r2SCAN+rVV10 run on Hf0.5Zr0.5O2:Sc (Pca2₁, 6.25% cation-site substitution, 1.56% of O sites vacant for charge balance), (111) film at 0% biaxial strain, one quasi-random Hf15Zr15Sc2O63 cell, uniform polarization reversal with the polar and spacer layers swapping roles (remark: not checked against measurements) finished: switching barrier = 53.2 meV per formula unit, energy of the reversed state relative to the start, with the dopants left in place = 12.7 meV per formula unit, spontaneous polarization (half the charge switched along c) = 50.1 μC/cm², spontaneous polarization (normal to the film) = 29.1 μC/cm²
GGA-PBEsol run on wurtzite ZnO with Sr on 4.17% of the cation sites, stress-free, one quasi-random Zn46Sr2O48 cell, lowest unconstrained path found for polarization reversal in 48 formula units (remark: not checked against measurements) finished: switching barrier = 52.5 meV per formula unit
r²SCAN run on ZrO2:Sc (Pca2₁, 6.25% cation-site substitution, 1.56% of O sites vacant for charge balance), (111) film at -2% biaxial strain, one quasi-random Zr30Sc2O63 cell, lowest unconstrained path found for polarization reversal in 32 formula units (remark: not checked against measurements; its saddle is one of uniform reversal) finished: switching barrier = 17.2 meV per formula unit
HSE06 on r2SCAN+rVV10 geometries run on ZrO2:Lu (Pca2₁, 6.25% cation-site substitution, 1.56% of O sites vacant for charge balance), stress-free, one quasi-random Zr30Lu2O63 cell, uniform polarization reversal through the tetragonal structure (remark: not checked against measurements) finished: switching barrier = 30.3 meV per formula unit
DFT-LDA run on polar orthorhombic (Pca21) HfO2 with Sn on 12.5% of the cation sites, stress-free, one quasi-random Hf28Sn4O64 cell, lowest unconstrained path found for polarization reversal in 32 formula units (remark: not checked against measurements; the saddle is unconfirmed) finished: switching barrier = 86.0 meV per formula unit
r²SCAN run on wurtzite AlN with Sc on 25% of the cation sites, (0001) film at -2% biaxial strain, one quasi-random Al36Sc12N48 cell, uniform polarization reversal through the layered hexagonal structure (remark: not checked against measurements) finished: switching barrier = 445.5 meV per formula unit, energy of the reversed state relative to the start, with the dopants left in place = 4.1 meV per formula unit
r2SCAN+rVV10 run on La- and F-doped o-ZrO2 (Pca2₁), La on 3.12% of cation sites and F on 1.56% of anion sites, stress-free, one quasi-random Zr31LaO63F cell, uniform polarization reversal through the tetragonal structure (remark: not checked against measurements) finished: switching barrier = 39.3 meV per formula unit, energy of the reversed state relative to the start, with the dopants left in place = 1.7 meV per formula unit, spontaneous polarization (half the charge switched along c) = 51.1 μC/cm²
HSE06 on r2SCAN+rVV10 geometries run on wurtzite AlN with Zn on 8.33% of the cation sites and Ti on 8.33% of the cation sites, stress-free, one quasi-random Al40Zn4Ti4N48 cell, uniform polarization reversal through the layered hexagonal structure (remark: not checked against measurements) finished: switching barrier = 176.7 meV per formula unit